Computed values

C2 Cr2 Mn3 [C2/c] was studied in r²SCAN, where its states at the Fermi level equals 0.33 per eV per atom.
Co2 La6 Zn1 [Immm] was studied in r²SCAN, where its states at the Fermi level equals 0.83 per eV per atom.